First-principles data

[transition-state theory on rev-vdW-DF2//r2SCAN+rVV10] low-cristobalite SiO2(101) with 4.9 single silanol groups per square nanometre, reaction O-SiHMe(OEt)* + O3 → O-SiH(OEt)(OOOMe)* (oxidant's insertion; following O-H* + SiHMe(OEt)2 → O-SiHMe(OEt)* + EtOH; the grafted Si is bonded to one O of the surface), lateral cell area of 1.63 nm² (remark: not checked against measurements; a lower path may exist; one determinant describes ozone poorly): common logarithm of the barrier-crossing frequency per free site, in s⁻¹, from the gas at 1 Torr and 100 °C = -6.9, common logarithm of the barrier-crossing frequency per free site, in s⁻¹, from the gas at 1 Torr and 200 °C = -5.0, common logarithm of the barrier-crossing frequency per free site, in s⁻¹, from the gas at 1 Torr and 300 °C = -3.8, common logarithm of the barrier-crossing frequency per free site, in s⁻¹, from the gas at 1 Torr and 400 °C = -2.9, log10 of the rate coefficient in s⁻¹ for crossing the barrier out of the adsorbed state at 100 °C = 0.6, log10 of the rate coefficient in s⁻¹ for crossing the barrier out of the adsorbed state at 200 °C = 2.9